Calculated properties

* Er2Pd3In (P-3m1): DFT (r2SCAN) V/N 19.4 Å3/atom